| formula | symmetry | method | remark | energy of formation [eV/atom] |
|---|---|---|---|---|
| TiMoReTe6 | P3m1 | r2SCAN+rVV10 | - | -0.28 |
| MgRhSi2 | P2_1/m, #11 | r2SCAN | doubtful: it includes the strain energy of another functional's geometry | -0.48 |
| La2ScAlSe6 | Fm-3m, #225 | revTPSS | doubtful: it includes the strain energy of another functional's geometry | -1.44 |
| CuGa3 | P4_2/mnm, #136 | r2SCAN | - | 0.12 |